{"formula": "hydrogenated amorphous silicon carbide (SiC:H) with 42% H (modelled as Si40C44H60)", "case": "reaction Si-CH3 + H2S → Si-SH + CH4 of one molecule with one Si-CH3 bond, at one 1.85 Å bond picked for a low transition state, with the attacked Si bonded to 4 C, and the leaving C to 3 H and 1 Si at angles of 105°, 111° and 116° to the bond, in the product", "xc": "r2SCAN+rVV10", "remark": "the glass is a bond-switching model", "Si–S distance (attacked atom to the molecule's S) [angstrom]": 2.13}
{"formula": "a-Si:H with 10 at.% H (H12Si108 model)", "case": "reaction Si-H + H2S → Si-SH + H2 of one molecule with one Si-H bond, at one 1.5 Å bond picked for a low transition state, with the attacked Si bonded to 1 H and 3 Si, and the leaving H to 1 Si, in the product", "xc": "r2SCAN+rVV10", "remark": "a learned potential made the glass", "Si–S distance (attacked atom to the molecule's S) [angstrom]": 2.18}